The (111) surface of K2MoCl6 in Fm-3m (11.2 Å film) was studied in PBEsol, where its surface formation energy equals 0.1 J/m².
Within SevenNet-0 (machine-learned potential), beta-Ge3N4(0001) surface (7.8 Å thick) is found to have a surface formation energy of 1.8 J/m².
Within PBE, B2 CoAl(110) surface in #221 (6.0 Å thick) (remark: doubtful: it includes the strain energy of another functional's geometry) is found to have a surface formation energy of 2.2 J/m².
Within optB88-vdW, SnGe4C(11-20) surface in #156 (5.9 Å thick) (remark: doubtful: it includes the strain energy of another functional's geometry) is found to have a surface formation energy of 0.4 J/m².
Within CHGNet 0.3.0 (machine-learned potential), SbAs(11-20) surface in #160 (4.0 Å thick) is found to have a surface formation energy of 0.1 J/m².
Within vdW-DF-cx, BN(110) surface in #216 (12.7 Å thick) (remark: doubtful: it includes the strain energy of another functional's geometry) is found to have a surface formation energy of 3.4 J/m².
Within PET-OMat-S (machine-learned potential), Ni2In3(0001) surface in #164 (16.1 Å thick) is found to have a surface formation energy of 0.9 J/m².
double perovskite Ba2YNbO6(110) surface (11.9 Å thick) was studied in PBEsol, where its surface formation energy equals 1.3 J/m².
B1 AlN(110) surface (8.6 Å thick) was studied in LDA (remark: doubtful: it includes the strain energy of another functional's geometry), where its surface formation energy equals 3.7 J/m².
MnP-type NiGe(100) surface (8.0 Å thick) was studied in PBEsol, where its surface formation energy equals 2.0 J/m².
Li5Cl3Br2(11-20) surface in #166 (7.2 Å thick) was studied in PBE (remark: doubtful: it includes the strain energy of another functional's geometry), where its surface formation energy equals 0.3 J/m².
MnP-type PtGe(010) surface (3.7 Å thick) was studied in PBEsol, where its surface formation energy equals 0.9 J/m².
Within PBE, HfNiGe2(100) surface in #31 (5.8 Å thick) (remark: doubtful: it includes the strain energy of another functional's geometry) is found to have a surface formation energy of 1.1 J/m².
CaI2(001) surface in #58 (13.7 Å thick) was studied in r²SCAN, where its surface formation energy equals 0.3 J/m².
Within SevenNet-l3i5+D3(BJ) (machine-learned potential), AlSb(110) surface in #216 (8.7 Å thick) is found to have a surface formation energy of 0.7 J/m².
Within PBEsol, the (010) surface of SnGeSb2Te5 in Cm (6.1 Å film) is found to have a surface formation energy of 0.2 J/m².
AlB2N2P(100) surface in #44 (4.0 Å thick) was studied in PBEsol, where its surface formation energy equals 1.3 J/m².
Within r2SCAN+rVV10, FeB4(010) surface in #58 (10.5 Å thick) (remark: doubtful: it includes the strain energy of another functional's geometry) is found to have a surface formation energy of 4.0 J/m².
The (100) surface of Ge3C in P-4m2 (16.3 Å film) was studied in PBEsol, where its surface formation energy equals 0.6 J/m².
Within PBE, SrHfZn2(110) surface in #123 (7.4 Å thick) is found to have a surface formation energy of 0.8 J/m².
Ga2Al3P3As2(100) surface in #44 (7.9 Å thick) was studied in PW91 (remark: doubtful: it includes the strain energy of another functional's geometry), where its surface formation energy equals 0.8 J/m².
Be3ZnS2Te2(11-20) surface in #160 (3.8 Å thick) was studied in r²SCAN, where its surface formation energy equals 0.3 J/m².
α-quartz SiO2(0001) surface (12.7 Å thick) was studied in r²SCAN (remark: doubtful: it includes the strain energy of another functional's geometry), where its surface formation energy equals 2.6 J/m². When SiO2 (quartz, P3121) is measured, the mean surface energy is 0.78 J/m² (powder).
Within PBE+D3(BJ), GaAl2P3(010) surface in #44 (11.6 Å thick) (remark: doubtful: it includes the strain energy of another functional's geometry) is found to have a surface formation energy of 1.2 J/m².
Within PBE, Mg3ZnO4(110) surface in #123 (8.5 Å thick) (remark: doubtful: it includes the strain energy of another functional's geometry) is found to have a surface formation energy of 0.8 J/m².
Within LDA, NaCl-type InTe(001) surface (9.4 Å thick) (remark: doubtful: it includes the strain energy of another functional's geometry) is found to have a surface formation energy of 0.4 J/m².
Within PBEsol, the (10-10) surface of Ti4Al2CN in P-3m1 (13.1 Å film) (remark: doubtful: it includes the strain energy of another functional's geometry) is found to have a surface formation energy of 3.0 J/m².
The (100) surface of TaRe in Cmmm (11.0 Å film) was studied in PBEsol (remark: doubtful: it includes the strain energy of another functional's geometry), where its surface formation energy equals 3.8 J/m².
Within PET-OMat-S (machine-learned potential), YScO3(100) surface in #62 (5.7 Å thick) is found to have a surface formation energy of 1.2 J/m².
Within PBE, Ca2NF(11-20) surface in #166 (5.3 Å thick) is found to have a surface formation energy of 1.3 J/m².
IrGa3(100) surface in #136 (9.7 Å thick) was studied in PBEsol, where its surface formation energy equals 1.6 J/m².
Within optB86b-vdW, the (110) surface of galena (PbS) in Fm-3m (14.6 Å film) (remark: doubtful: it includes the strain energy of another functional's geometry) is found to have a surface formation energy of 0.7 J/m².